Simulation summary

polar orthorhombic (Pca21) HfO$_{2}$ with Gd on 6.25% of the cation sites and compensating vacancies on 1.56% of the O sites, biaxially strained (+1%) (001) film, single Hf$_{30}$Gd$_{2}$O$_{63}$ SQS, coherent polarization reversal through the tetragonal structure by HSE06 on r2SCAN+rVV10 geometries (remark: not checked against measurements; the tetragonal structure is no minimum here, so the path may pass by others) → energy barrier for polarization reversal 70.5 meV per formula unit